First-principles data

Q: What does r2SCAN+U give for Bi2MgMnO6 (space group R3) (metal: Al)?
A: The reduction limit against Al is 2.05 V and the capacity for Al of the first step of reduction is 68 mAh/g.